Formula & Space group & Theory & Compression modulus [GPa] \\
\hline
Li$_{2}$CrO$_{3}$ & C2/m & r²SCAN+U & 131 \\
Fe$_{7}$Te$_{6}$ & Cmm2 & r2SCAN meta-GGA & 27 \\
Sc$_{4}$TaN$_{5}$ & C2/m & r2SCAN meta-GGA & 240 \\
Lu2ZnS4 & P63mc & r2SCAN meta-GGA & 75 \\
SrLaSn2SiP3S12 & P1 & r2SCAN meta-GGA & 29 \\
Sr3PdO4 & Pnma & r²SCAN+rVV10 & 98 \\
Pt$_{2}$Ag & P6$_{3}$/mmc & r2SCAN meta-GGA & 207 \\
LaSiO & P-3m1 & r2SCAN meta-GGA & 84 \\